Calculated properties

TiIrCuAl (F-43m) by HSE06 hybrid DFT -> calculated energy gap 0.00 eV
BiInCu (#186) by WC -> calculated energy gap 0.00 eV
Al<sub>2</sub>GaP<sub>2</sub>N (#44) by TASK -> calculated energy gap 1.76 eV
RhAl (#141), cell parameters taken from AlCu by DFT-LDA -> calculated energy gap 0.00 eV